DFT results

| Formula | Symmetry | Functional | Formation energy from the elements [eV atom⁻¹] |
|---|---|---|---|
| GeN3Sc4 | P63/mmc | DFT (r2SCAN) | -1.85 |
| Pb3Zn2S2Te3 | Cm | PET-OMat-S (machine-learned potential) | -0.40 |